Calculated properties

Hf₀.₅Zr₀.₅O₂ with the monoclinic P21/c structure and dual cation substitution by La (12.5%) and Ta (12.5%), fully relaxed, single Hf₁₂Zr₁₂La₄Ta₄O₆₄ SQS | HSE06 (remark: not checked against measurements) | shortest lattice parameter of the pseudocubic cell 5.199 Å | pseudocubic lattice parameter bpc, with apc ≤ bpc ≤ cpc 5.229 Å | longest pseudocubic lattice parameter 5.399 Å
clean (110) surface of GaAs, reacted O3 (split into O2 (on As and Ga) and O (on Ga)), coverage 0.74 × 10¹⁴ cm⁻² | r²SCAN on r²SCAN+rVV10 geometries (remark: other products may be lower) | change in vacuum level on adsorption (after minus before) -0.01 eV
Li2BaSi (Pmmn), r2SCAN structure, axes a < c < b | r2SCAN (remark: its Fermi surface is small, so slight doping could change this greatly) | ρ₀λ product along a (constant mean free path approximation) 146 ×10⁻¹⁶ Ω m² | product of bulk resistivity and electron mean free path for current along b, with constant mean free path 298 ×10⁻¹⁶ Ω m² | resistivity–mean free path product for transport along c, constant-λ approximation 264 ×10⁻¹⁶ Ω m² | product of bulk resistivity and electron mean free path ρ0λ (constant λ, conductivity averaged over directions) 214 ×10⁻¹⁶ Ω m²
Au₂Al (#62), crystal structure from r2SCAN, cell edges b, a, c in order of increasing length | LAK + Boltzmann transport with a constant mean free path (remark: the same calculation in r2SCAN missed its lab check) | Hall carrier density at 295 K from the absolute value of the average Hall coefficient 2.25 ×10²² cm⁻³ | Hall mobility at 295 K normalized to a 1 nm mean free path 1.83 cm2/V·s
a shorted capacitor of polar (Pca21) ZrO2 (001) between Si-ended NiSi2(001) electrodes, 8 cation planes thick, fluorite-type NiSi2 strained to fit the film, abrupt single-domain model, polarization counted from cubic fluorite | r²SCAN+rVV10 (remark: not checked against measurements) | average out-of-plane polar cation–anion displacement in the bulk 0.29 Å
amorphous In-Ga-Zn-O (In:Ga:Zn = 4:1:1), In atom (bonded to 6 O; 3.05 Å from the defect) at interstitial H (charge -1; as H on metal; nearest metals In at 1.8 Å, Zn at 2.1 Å, In at 2.6 Å, Zn at 2.8 Å and In at 3.0 Å) | HSE06 on r²SCAN geometries (remark: such values missed their lab check, which had only other elements; a learned potential made the glass; usually not the lowest form at this charge) | ¹¹⁵In C_Q -172 MHz
aqueous cleavage of the Si-O bond of Si(CH(CH3)2)(OH)2-OSiH3 (a cluster model of a low-k film or a silane's monolayer) by HF, 3 additional explicit water molecules, 1 M etchant, associative mechanism | r²SCAN-D4/SMD//B3LYP-D4 (remark: this method missed its lab check; in ωB97M-V/SMD it lies below a neighboring minimum, so is no barrier from that side) | ΔG‡(TS2, H transfer) measured from the separated reactants at 25 °C 48.7 kJ mol⁻¹
pristine am-InGaZnO₄ surface, surface O atom (bonded to Ga, and to Si of the adsorbate; 0.2 Å below the adsorbate-free surface's top heavy atom) beside reacted SiCl4 (split into Cl3Si (on O and Zn) and Cl (on Ga)), coverage 0.86 × 10¹⁴ cm⁻² | r²SCAN+rVV10 (remark: one small patch, and a learned potential made the glass; other products may be lower) | r(O-Ga) 1.81 Å | length of the O-Si bond to the adsorbed species 1.58 Å
sapphire (Al₂O₃), complex of substitutional Ge on the Al site and an interstitial H atom, charge -1, spin 1/2, about C3 symmetry, nucleus: Al with 6 O at 1.80 to 1.99 Å, 3.83 Å from the atom with the most spin, mean of 3 alike | DD-PBE0 on HSE06 geometries | ²⁷Al CQ -4.77 MHz | net spin within the atom's Voronoi cell 0.002 electrons
indium gallium oxide (amorphous, 2 In per 1 Ga), O atom (neighbours Ga at 1.82 Å (which has 3 O), In at 2.12 Å (5 O), In at 2.21 Å (6 O); 3.5 Å from the defect) at an O vacancy (charge +1; the missing O was bonded to 1 In and 2 Ga; nearest metals Ga at 2.1 Å, Ga at 2.5 Å, In at 2.6 Å, In at 3.3 Å and Ga at 3.3 Å) | LAK on r²SCAN geometries (remark: not checked against measurements; a learned potential made the glass; it may ionize in a larger cell; this form is never the stable one in HSE06) | A_iso(¹⁷O) -31.0 MHz | ¹⁷O hyperfine coupling Axx (smallest-magnitude principal value) -22.8 MHz | ¹⁷O hyperfine principal value (intermediate in magnitude) -23.5 MHz | ¹⁷O hyperfine tensor eigenvalue of greatest magnitude -46.6 MHz
silicon (100)-(2×1) with a single chlorine on each dimer atom, etch step (*Ge)(*Si)(*SiCl)SiCl + Cl2(g) → (*Ge)(*Si)SiCl2 + *SiCl2 (Cl2 breaking the Si-Si dimer bond; Ge in place of one of the site's Si neighbours), in-plane supercell area: 1.18 nm2 | rev-vdW-DF2//r²SCAN+rVV10 (remark: not checked against measurements) | binding energy of the reactant on the surface before reaction (negative if bound) -0.16 eV | reaction energy from the separated reactants to the product -1.48 eV
AlN, substitutional As on the N site, ground-state structure at each charge state q | r2SCAN (remark: not checked against measurements) | (+/0) charge transition level above the VBM 0.78 eV | ∂(ε(+1/0) − E_VBM)/∂P 7 meV/GPa | rate of change with pressure of EC − ET for the (+1/0) level 35 meV/GPa
Cu2O(100) with 5.6 bridging OH per nm² (a model of copper's native oxide), reaction butanal → C4H7O* + H* (by C-H scission), 1.43 nm² cell, gas at 10 Pa | transition-state theory on optB88-vdW//r²SCAN+rVV10 (remark: r2SCAN+rVV10 missed its lab check on sticking probabilities; with estimated vibrations) | lg(k/s⁻¹) for the reaction starting from the adsorbed state, 250 °C -2.9
decomposition of adsorbed CH₃CO to adsorbed CH₃ and adsorbed CO on the Ru(10-11) surface | r²SCAN+rVV10//rev-vdW-DF2 (remark: the same calculation in rev-vdW-DF2 missed its lab check) | barrier height from the adsorbed reactant to the transition state 1.02 eV
La7Os4C9 (C2/m), r2SCAN structure, axes b < c < a | LAK | product of bulk resistivity and electron mean free path ρ0λ (constant λ, conductivity averaged over directions) 64.7 ×10⁻¹⁶ Ω m²
bare (0001)-oriented cobalt surface, ordered monolayer of the amine C4H11N (R-NH2 → RNH2*, R = butyl), surface density 3.81 molecules per nm², 1 in each cell | rev-vdW-DF2 (remark: this kind of calculation missed its lab check) | molecular layer thickness, taken as the vertical distance from the uncoated surface's top atom to the layer's top atom, H not counted 5.1 Å
clean CoSi₂(111) surface with Si–Co–Si trilayer termination, surface Si atom (bonded to 3 Co and 3 Si, and to Al of the adsorbate; level with the adsorbate-free surface's top heavy atom) beside intact adsorbed AlEt3, coverage 0.91 × 10¹⁴ cm⁻² | r²SCAN+rVV10 (remark: at best metastable, as a reacted form is lower) | min. Si-Co bond distance 2.22 Å | maximum bond distance r_max(Si–Co) 2.27 Å | minimum bond distance r_min(Si–Si) 2.56 Å | longest Si–Si bond length 2.59 Å | length of the Si-Al bond to the adsorbed species 2.56 Å
O-vacancy defect in an a-Ga-Zn-O film composition of Ga:Zn = 1:5 (atomic), averaged over 4 sites whose O site has 2 Ga and 1 Zn neighbours | HSE06 (remark: a learned potential made the glass; not checked against measurements; the RPA puts such levels lower in energy) | (2+/0) charge transition level below the CBM 0.37 eV | EC − ε(+2/0) after any downhill hop in each charge state 0.08 eV | Ec − Et(+2/0), both charges kept at one site 0.51 eV
gas-phase dissociation CuCl(py) → Cu(py) + Cl, py: pyridine | ωB97M-V//ωB97X-D3(BJ) (remark: not checked against measurements) | ΔE_diss(0 K) 5.06 eV
amorphous In-Ga-Zn-O (In:Ga:Zn = 1:2:1), In atom (bonded to 5 O; 3.77 Å from the defect) at interstitial H (charge +1; as a hydroxyl; nearest metals Ga at 2.4 Å, Zn at 2.7 Å, In at 2.7 Å, Ga at 2.8 Å and In at 3.0 Å) | r2SCAN (remark: such values missed their lab check, which had only other elements; a learned potential made the glass; the sign means little, as η is near 1) | ¹¹⁵In C_Q -182 MHz | quadrupolar asymmetry parameter ηQ 0.97
germanium (space group Fd-3m) substitutionally doped with gallium to 6.8×10²⁰ atoms/cm³ (1.56 atomic percent), regularly spaced neutral dopants, constrained to the pristine r2SCAN cell, no SO coupling, CBM assigned to the L point | LAK on r²SCAN geometries (remark: not checked against measurements) | E_VBM − EF (pristine host, rigid bands, equal hole concentration) 0.322 eV | g(EF) of the undoped host in the rigid-band model at equal hole concentration 3.5e+21 per eV per cm³
isolated system of one neutral gallium atom and one neutral ruthenium atom, putative electronic ground state | scalar-relativistic r²SCAN | energy of the HOMO with the atoms 2.2 Å apart -4.31 eV
hydrogen at a Σ3 (110) twist grain boundary in body-centered cubic molybdenum, interstitial impurity, 4.75 impurity atoms per nm² | PBEsol + Landauer transport (remark: the same calculation in r2SCAN missed its lab check on pure metals' clean boundaries; may not be converged) | ΔRA relative to the clean boundary 0.084 fΩ m² | ASR (area-specific resistance) 0.825 fΩ m² | average electron reflection coefficient 49.7 % | areal Landauer conductance 0.6023 ×10¹⁵ S/m²
H–I bond cleavage (HI* → H* + I*) on the Si termination of hexagonal MoSi₂(10-11) | harmonic transition-state theory on rev-vdW-DF2 (remark: this method missed its lab check on barriers) | log10 of the forward rate constant in s⁻¹ at 200 °C 12.1 | log10 of the forward rate constant in s⁻¹ at 300 °C 12.1 | log10 of the forward rate constant in s⁻¹ at 400 °C 12.1 | log10 of the reactive uptake coefficient per gas-surface collision at T = 300 °C -0.2